According to PBEsol, GaAl3O6 (No. 146) (uniaxially strained by +4.5% along [0001], zero transverse strain) has an energy relative to the unstrained cell of 22.27 meV/atom and a uniaxial stress, positive in tension of 18.00 GPa.
At the PET-OMat-S (machine-learned potential) level, Nb8CN7 (No. 164) (+4.5% [1-100]/[0001] shear strain) shows an energy relative to the unstrained cell of 10.78 meV/atom and a shear stress of 7.090 GPa.
According to PBE, SnSi2Ge3 (No. 119) (biaxially strained by +3% in the (001) plane, cell otherwise fixed) has an energy relative to the unstrained cell of 18.18 meV/atom and a mean in-plane stress, positive in tension of 3.714 GPa.
According to SevenNet-l3i5 (machine-learned potential), NbSiC2 (No. 160) (+3.6% [11-20]/[1-100] shear strain) has an energy relative to the unstrained cell of 4.551 meV/atom and a shear stress of 3.267 GPa.